DFT results

intermetallic TiFe2Co5 (#139) was studied in r²SCAN, where its magnetisation equals 1.67 T and its spin polarisation at Fermi level equals -18 %.